Computed values

We ran r2SCAN on Ca₂Pb₃Sn₃ in P4̄m2 (remark: doubtful: it includes the strain energy of another functional's geometry) and found that its enthalpy of formation is -0.4 eV per atom. We ran PBEsol on the Nb_W defect in WReO₆ in P4/mmm (site fraction 1/4) (remark: doubtful) and found that its ΔE_sub is -0.8 eV. We ran PBE on Cs₈BaPbBr₁₂ in R3̄ and found that its enthalpy of formation is -1.8 eV per atom. When Zr₂NiPdSn₂ in P4̄m2 is calculated with PBE, the maximum zone-centre phonon frequency ω_max of the modelled cell is 218.6 cm-1 and the enthalpy of mixing ΔH_mix from the F4̄3m end members ZrNiSn and ZrPdSn is 9.047 meV/atom. We ran LDA on GeSiO4 in Pmn21 and found that its calculated energy band gap is 2.9 eV. When a two-dimensional structure of ordered In₀.₅Ga₀.₅Se in P3m1 (1-layer slab) is calculated with HSE06@PBE, the calculated energy band gap is 2.4 eV. We ran GW (G₀W₀@PBE) on Sc2TaNbO8 in P1 and found that its calculated energy band gap is 4.2 eV. We ran HSE03 on the Vac_O⁰ defect in O1-NiO₂ in P3̄m1 (27-atom supercell) and found that its calculated max. energy gap near EF is 0.902 eV and its calculated gap between the highest occupied and lowest unoccupied levels is 0.902 eV. We ran RPBE+D3 on InGaAl₁₀As₁₂ in Amm2 (remark: doubtful: it includes the strain energy of another functional's geometry) and found that its enthalpy of formation is -0.4 eV per atom. When ordered Si₀.₅Sn₀.₅ (112̄0) in P3m1 (6.4 Å layer with hydrogen surface passivation) is calculated with r2SCAN (remark: doubtful: it includes the strain energy of another functional's geometry), the surface formation energy with respect to the bulk and H₂ molecules is 0.297 J/m². When ordered Mg₀.₅Cd₀.₅GeP₂ in I4̄ is calculated with PBEsol, the hole effective mass mh* harmonically averaged over directions is 0.247 mₑ, the arithmetic mean of the Voigt and Reuss shear moduli is 33.44 GPa, the polycrystalline Young's modulus (Hill) is 86.73 GPa, the maximum zone-centre phonon frequency ω_max of the modelled cell is 379.6 cm-1, the enthalpy of mixing ΔH_mix from the I4̄2d end members MgGeP₂ and CdGeP₂ is -1.759 meV/atom and the polycrystalline Poisson's ratio ν (Hill average) is 0.297. We ran HSE06@PBE on BiSb₅Se₂Te₇ in Cm and found that its calculated energy band gap is 0.4 eV. When ordered Sn₀.₅Si₀.₅O₂ (110) in C222₁ (15.3 Å thick) is calculated with HSE06, the calculated minimum vertical band gap is 4.517 eV. When Sb substituting for Ti in TiSnS4 in P-3m1 (1 in 4) is calculated with PBE+D3(BJ), the length of lattice vector a is 3.585 Å, the c lattice constant is 11.35 Å, the mean distance between the dopant and its 6 nearest neighbours is 2.570 Å and the volumetric strain based on volume per atom is 3.122 %. We ran PBE+D3(BJ) on a slab cut parallel to the (100) plane of CsCNS (approx. thickness 8 Å, O instead of the outermost S) and found that its valence band maximum below the vacuum level is 5.2 eV. We ran optB88-vdW on a two-dimensional structure of HfS₃ in P2₁/m (2-layer slab) and found that its me* is 0.43 mₑ.